Simulation summary

1. Rb3NaU2Se6 (space group C2/m): r2SCAN+rVV10 calculated band gap E_g 0.00 eV
2. Mg2Zr5O12 (space group P-1): r²SCAN calculated band gap E_g 4.57 eV
3. SrCaSi (space group No. 216): HSE06 calculated band gap E_g 0.91 eV
4. LiN2HO6 (space group C2/c): r²SCAN calculated band gap E_g 3.67 eV
5. breathing pyrochlore LiGaCr₄O₈: HSE06 calculated band gap E_g 4.41 eV
6. MgNi2Ga2 (space group P-3m1): r²SCAN calculated band gap E_g 0.00 eV
7. Mg₄Rh₃Ag (space group No. 139): r²SCAN calculated band gap E_g 0.00 eV
8. chalcopyrite NaPN₂: GW (G0W0 from r2SCAN) calculated band gap E_g 7.10 eV
9. RbKNiH₆ (space group No. 156): HSE06 calculated band gap E_g 4.29 eV
10. TaAu5 (space group C2/m): HSE06 calculated band gap E_g 0.00 eV
11. Mn₃PS₈ (space group No. 166): HSE06 calculated band gap E_g 0.30 eV
12. C₂₆H₂₄Cl₂CoN₄O₈ (space group No. 2): r2SCAN+rVV10 calculated band gap E_g 1.74 eV